[r²SCAN] Ru-Co compound Ru₃Co [C2/m], (001)-oriented surface, 9.1 Å thick film: DOS within ~0.2 eV of E_F = 1.069 states/eV per atom, DOS spin polarization near E_F = 15.12 %, largest atomic spin magnetic moment = 1.694 μB
[PBEsol] ordered In₀.₇₅Al₀.₁₂₅Ga₀.₁₂₅N [Cm]: electron effective mass m* = 0.11 mₑ
[PBEsol] Si6C5Ge [Pmm2], neutral C vacancy (site 3 of 3), 48-atom cell: DOS within ~0.4 eV of E_F = 0.077 states/eV per atom
[r²SCAN] Ti₂C (titanium carbide) [Fd3̄m]: DOS within ~0.4 eV of E_F = 0.503 states/eV per atom